Computed values

Within MACE-MPA-0 (machine-learned potential), Ta2Ir5RuAl4 in #139 is found to have a lowest zone-centre optic mode frequency (negative when imaginary) of 77.13 cm^-1.